Au-Ag compound Au3Ag in No. 166, neutral missing Au atom (v_Au) (site 4 of 4), supercell size: 32 atoms, chemical potential limit: Au-rich by PBEsol → energy of formation 0.46 eV
Pb2SnS3 in P-3m1, neutral Sn-on-S antisite (next to 6 Pb), 24-atom cell, from the pure elements by SevenNet-0 (machine-learned potential) → energy of formation 1.95 eV
Na3Cl2I in P-3m1, neutral Cl vacancy, 24-atom cell, from the pure elements by SevenNet-0+D3(BJ) (machine-learned potential) → energy of formation 3.46 eV
Cr2S3 in R-3, neutral Cr vacancy (site 2 of 3), 30-atom cell, Cr-rich by PET-OMat-S (machine-learned potential) → energy of formation 1.94 eV
ordered Ge0.25Si0.75 in No. 31, neutral interstitial Si (Si_i), in-plane strain: +1.5% biaxial, plane: (001), cell size: 32 atoms, μ_Si at the Si-rich limit by LAK (remark: doubtful: it includes the strain energy of another functional's geometry) → energy of formation 4.98 eV
GeCrTe3, neutral Te-on-Cr antisite in a sheet, 30-atom cell, from the pure elements by MACE-MPA-0 (machine-learned potential) → energy of formation 1.18 eV
MgZn4Te5 in Cm, neutral Te vacancy (site 3 of 5), 30-atom cell, from the pure elements by MACE-MPA-0 (machine-learned potential) → energy of formation 3.24 eV
TaSiC2 in No. 186, neutral missing C atom (v_C) (3-fold site), vs. pure elements, 32 atoms/cell by PET-OMAD-S (machine-learned potential) → energy of formation 1.29 eV
Ge2SbGaTe5 in No. 156, neutral Ge-on-Sb antisite (Ge_Sb), vs. pure elements, 36 atoms/cell by PET-OMat-S (machine-learned potential) (remark: doubtful: it includes the strain energy of another functional's geometry) → energy of formation 0.22 eV
Si, neutral interstitial Si (Si_i), vs. pure elements, 32 atoms/cell by SevenNet-0 (machine-learned potential) → energy of formation 2.66 eV
ordered Si0.5Ge0.5 in No. 1, neutral Ge-on-Si antisite (Ge_Si) (site 1 of 5), supercell size: 30 atoms, chemical potential limit: Ge-rich by LDA (remark: doubtful: it includes the strain energy of another functional's geometry) → energy of formation 0.05 eV
ordered W0.5Mo0.5C in No. 25, neutral missing W atom (v_W), vs. pure elements, 32 atoms/cell by r2SCAN (remark: doubtful: it includes the strain energy of another functional's geometry) → energy of formation 6.32 eV